LiPd2Cu9 (P-3m1)
functional: LDA
remark: doubtful: it includes the strain energy of another functional's geometry
mixing energy relative to PdCu3 and LiCu3 in the Pm-3m structure: -11.15 meV per atom